Calculated properties

In8Sn in I4/mmm; rMS-RPBEl (remark: doubtful: it includes the strain energy of another functional's geometry); formation energy 0.00 eV per atom
Ba3SiS5 in P-43m; hybrid DFT (HSE06); onset of strong absorption (10 per μm) 4.377 eV; reflectance at 589 nm 12.69 %; refractive index at 589 nm 2.107; extinction coefficient at 589 nm 0.000; refractive index at 193 nm 2.820; extinction coefficient at 193 nm 1.167
LaHg2, (11-20)-oriented slab, roughly 8 Å in thickness, outermost Hg sites occupied by Cd; DFT (PBEsol); work function 3.75 eV
VNb4O12 in P1; PBEsol+DMFT; largest lasting moment of a d shell in the paramagnet 0.988 μB; largest instantaneous moment of a d shell 1.563 μB
CsKSeF6 in P312; DFT (r2SCAN) (remark: doubtful); lattice constant c 5.812 Å
Ti2Ni12AlGa in I4/mmm; WC (remark: doubtful: it includes the strain energy of another functional's geometry); energy of mixing from TiNi6Ga and TiNi6Al in the P4/mmm structure 0.775 meV/atom
K2LiScCl6(100) surface in I4/m, slab thickness = 10.3 Å; r2SCAN+rVV10; electron affinity 3.66 eV
SnZnCrSe4 in Imma, Au-for-Sn substitution, site fraction 1/4; r2SCAN+rVV10; density of states within about 0.4 eV of the Fermi level 0.306 states/eV per atom; spin polarisation near the Fermi level 23.48 %; net spin moment of the cell 11.21 μB; largest spin moment on one atom 3.054 μB
Ga4Al2AsSb5(100) surface in C2, slab thickness = 12.8 Å; DFT (r2SCAN); electron affinity 4.16 eV
TiWCu, (100)-oriented slab, film thickness ~8 Å, plane indexed on the ordered lattice, Ni replacing the outermost Cu atoms; DFT (PBEsol); mean distance to the nearest neighbour 2.525 Å; height between the outermost atoms 6.072 Å; distance from a replaced site to the nearest atom of the rest of the film 2.426 Å
CoAg3Cu2 in P3m1, (11-20) surface, 8.2 Å film; DFT (r2SCAN); mean distance to the nearest neighbour 2.524 Å; distance between the film's outermost nuclei 7.242 Å; shortest distance between two atoms 2.255 Å
BaNiGa2(10-10) surface in R-3m, slab thickness = 3.6 Å; WC (remark: doubtful: it includes the strain energy of another functional's geometry); surface energy 1.18 J/m²